Computed values

formula & symmetry & system & functional & remark & change in the relaxed work of separation per Ru atom (its segregation energy from the crystal to the new surface, negative if it embrittles) [eV] & relative change in the relaxed work of separation (from the pure crystal's) [%] \\
\hline
Mo & No. 229 & cleavage along a (100) plane doped with Ru at Mo sites, 2.52 Ru atoms/nm² (1 per 4 primitive surface cells), charge-neutral supercell, cleaved between atomic layers 1.58 Å apart & r²SCAN+rVV10 on r²SCAN geometries & the same calculation in r2SCAN missed its lab check; r2SCAN probably overstates the clean faces' magnetism & -1.20 & -6.5 \\